Q: What does r²SCAN+rVV10 give for a top Hf atom (originally bonded to 6 F) carrying 3 Br (the surface has 3 F fewer) on HfF4(100) (1.52 nm² cell) (remark: a state may be metastable)?
A: The Hf Bader charge is 2.64 e, the total ligand charge from Bader analysis is -1.71 e, the outward displacement Δz of the hafnium atom is 0.11 Å, the shortest hafnium–surface bond length is 2.08 Å and the number of remaining Hf–surface bonds is 4.

Q: What does r²SCAN+rVV10 give for a top Hf atom (originally bonded to 5 F and 1 O) carrying 4 Cl (the surface has 4 F fewer) on amorphous HfO2 with 6.7 F per nm² (1.19 nm² cell) (remark: a state may be metastable; one patch of a glass that a learned potential made; the surface is metastable, as it has a lower form)?
A: The Hf Bader charge is 2.65 e, the total ligand charge from Bader analysis is -2.67 e, the outward displacement Δz of the hafnium atom is 0.31 Å, the shortest hafnium–surface bond length is 1.98 Å and the number of remaining Hf–surface bonds is 3.

Q: What does r²SCAN+rVV10 give for a top Hf atom (originally bonded to 6 O) carrying 4 hfac (the surface has 4 H on its O atoms) on clean monoclinic HfO2(-111) surface (1.31 nm² cell) (remark: a state may be metastable; crowded by its periodic images)?
A: The Hf Bader charge is 2.76 e, the total ligand charge from Bader analysis is -3.19 e, the outward displacement Δz of the hafnium atom is 2.28 Å, the shortest hafnium–surface bond length is 1.92 Å and the number of remaining Hf–surface bonds is 2.

Task: estimate the r²SCAN+rVV10 result for a top Hf atom (originally bonded to 6 F) carrying 3 hfac (the surface has 3 F fewer) on amorphous form of HfF4 (1.39 nm² cell) (remark: a state may be metastable; crowded by its periodic images; includes a rearrangement of the surface; one site of one small amorphous model).
Answer: Hf Bader charge 2.85 e, total ligand charge from Bader analysis -2.02 e, outward displacement Δz of the hafnium atom 0.93 Å, shortest hafnium–surface bond length 2.04 Å and number of remaining Hf–surface bonds 2